First-principles data

Q: What does GGA-PBEsol give for Zr2SnGeO8 in No. 10?
A: The formation energy per atom is -2.6 eV/atom.

Task: estimate the GGA-PBE result for Ba3SrF4Cl4 in No. 107.
Answer: formation energy per atom -3.3 eV/atom

Task: estimate the BLYP result for Sb2Sn2O7 in No. 227 (remark: doubtful: it includes the strain energy of another functional's geometry).
Answer: formation energy per atom -1.3 eV/atom

Q: What does GGA-PBE give for Zn5Se4Te in No. 119?
A: The formation energy per atom is -0.6 eV/atom.

Task: estimate the GGA-PBE result for Y4P2Se3 in P-43m.
Answer: formation energy per atom -1.2 eV/atom

Q: What does PET-OMAD-S (machine-learned potential) give for WSiC2 in No. 160?
A: The formation energy per atom is 0.3 eV/atom.

Task: estimate the GGA-PBE result for Ca3GaAl2Sb in No. 44.
Answer: formation energy per atom -0.5 eV/atom

Q: What does r²SCAN+D4 give for InGaAs2 in P3m1 (remark: doubtful: it includes the strain energy of another functional's geometry)?
A: The formation energy per atom is -0.4 eV/atom.

Q: What does r2SCAN meta-GGA give for MgCdZn4O6 in No. 156?
A: The formation energy per atom is -1.8 eV/atom.

Q: What does DFT-LDA give for YAl3N4 in I4/mmm?
A: The formation energy per atom is -1.4 eV/atom.

Q: What does PBE+D3(BJ) give for a sheet of Sb2Te3 in Pnma (1 layer)?
A: The formation energy per atom is 0.0 eV/atom.

Q: What does PET-OMat-S (machine-learned potential) give for Ge5C3 in No. 215?
A: The formation energy per atom is 0.6 eV/atom.

Task: estimate the r²SCAN+D4 result for Th2CeO6 in Immm.
Answer: formation energy per atom -4.1 eV/atom

Task: estimate the DFT-LDA result for Pb3SnGe2P6 in P31m.
Answer: formation energy per atom 0.1 eV/atom

Task: estimate the GGA-PBE result for AuPTeI in No. 26.
Answer: formation energy per atom 0.0 eV/atom

Q: What does GGA-PBE give for Fe3NiSbAs7 in No. 6?
A: The formation energy per atom is -0.2 eV/atom.

Q: What does PET-MAD-S 1.6 (machine-learned potential) give for Cs2RbI3 in I4/mmm?
A: The formation energy per atom is -1.9 eV/atom.

Q: What does SevenNet-0+D3(BJ) (machine-learned potential) give for SbI3Cl8 in No. 2?
A: The formation energy per atom is -0.7 eV/atom.

Task: estimate the GGA-PBE result for Hf3Co3Ge2Si in No. 174 (remark: doubtful: it includes the strain energy of another functional's geometry).
Answer: formation energy per atom -0.6 eV/atom

Task: estimate the DFT-LDA result for NbMo2S6 in Cm (remark: doubtful: it includes the strain energy of another functional's geometry).
Answer: formation energy per atom -1.1 eV/atom

Q: What does r2SCAN meta-GGA give for lead(II) sulfide in No. 186?
A: The formation energy per atom is -0.6 eV/atom.
As measured, PbS (Fm-3m) has a formation enthalpy of -100.4 kJ/mol, or -0.5203 eV/atom (298 K).

Q: What does r2SCAN meta-GGA give for KTlAg6Se4 in No. 8?
A: The formation energy per atom is -0.4 eV/atom.

Task: estimate the GGA-PBE result for HfSi2N4 in No. 9.
Answer: formation energy per atom -1.1 eV/atom

Task: estimate the PET-OMat-S+D3(BJ) (machine-learned potential) result for BiSbI6 in No. 148.
Answer: formation energy per atom -0.7 eV/atom